DFT results

InGa2P3 (P3m1, no. 156) / SevenNet-0 (machine-learned potential) / formation energy per atom -0.3 eV/atom
Sr2RuPbO6 (I4/m, no. 87) / DFT (PBE) / formation energy per atom -1.7 eV/atom
NbSiC2 (P3m1, no. 156), P3m1 ordering, 38% unlike pairs / DFT (PBEsol) / formation energy per atom 0.1 eV/atom
HfZr2TiN4 (P4mm, no. 99) / DFT (PBE) / formation energy per atom -1.7 eV/atom
Ga3AlN4 (Pm), Pm order with 33% unlike pairs / DFT (r2SCAN) (remark: doubtful: it includes the strain energy of another functional's geometry) / formation energy per atom -0.9 eV/atom
Cd3Hg3SSe5 (P3m1, no. 156) / LAK (remark: doubtful: it includes the strain energy of another functional's geometry) / formation energy per atom -0.4 eV/atom
AgPbAs (P4_2/mmc, no. 131) / DFT (PBEsol) / formation energy per atom 0.2 eV/atom
Ru2Ni3Si10 (I4/mmm, no. 139) / SCAN (remark: doubtful: it includes the strain energy of another functional's geometry) / formation energy per atom -0.4 eV/atom
InGaSb2 (R-3m, no. 166) / DFT (PBE) / formation energy per atom 0.0 eV/atom
In2GaPAs2 (Imm2, no. 44) / vdW-DF-C09 / formation energy per atom -0.2 eV/atom
orthorhombic MgSiN2 (Pna21) / MACE-MPA-0 (machine-learned potential) / formation energy per atom -1.2 eV/atom
Zr2InN (P6_3/mmc, no. 194) / LAK (remark: doubtful: it includes the strain energy of another functional's geometry) / formation energy per atom -1.1 eV/atom
MnPtGe (P4_2/mmc, no. 131) / DFT (r2SCAN) / formation energy per atom -0.5 eV/atom
TiNb4VN6 (Pmm2, no. 25) / DFT (r2SCAN) / formation energy per atom -1.3 eV/atom
NaKGeF6 (F-43m, no. 216) / DFT (PBEsol) / formation energy per atom -2.7 eV/atom
GaAl4As5 (Imm2) / PBE+D2 (remark: doubtful: it includes the strain energy of another functional's geometry) / formation energy per atom -0.4 eV/atom
Li3PbGaTe4 (P-43m, no. 215) / PW91 / formation energy per atom -0.5 eV/atom
SnPbSi (Cm, no. 8) / DFT (LDA) / formation energy per atom 0.2 eV/atom
SrBPF10 (P-62m, no. 189) / DFT (PBE) / formation energy per atom -3.0 eV/atom
GeSi9C2 (Cm, no. 8) / DFT (PBEsol) / formation energy per atom 0.2 eV/atom
NbRh3 (Pm-3m, no. 221) / DFT (PBEsol) / formation energy per atom -0.5 eV/atom
In7GaZrSe7 (P3m1, no. 156) / r²SCAN+rVV10 / formation energy per atom -0.5 eV/atom
Ru4GeSi3 (R3) / DFT (PBEsol) / formation energy per atom -0.6 eV/atom
Ag2AuSn (Pmmn, no. 59) / DFT (r2SCAN) (remark: doubtful: it includes the strain energy of another functional's geometry) / formation energy per atom 0.0 eV/atom